First-principles data

Ga5AlP3As3 (Cm); PBEsol; effective mass of electrons: 0.10 m_0